First-principles data

When monoclinic InB3As2SbP [Pm] is calculated with TASK, the DOS near E_F (about ±0.2 eV) is 0.189 states/eV per atom. We ran PBEsol on tetragonal Ni5Au [P4/mmm] and found that its DOS near E_F (about ±0.2 eV) is 1.588 states/eV per atom, its spin polarization P close to the Fermi level is -75.90 %, its G_VRH is 78.65 GPa, its modulus of elasticity (Hill average) is 210.2 GPa, its elastic stiffness constant C11 is 331.1 GPa and its elastic stiffness constant C12 is 142.3 GPa.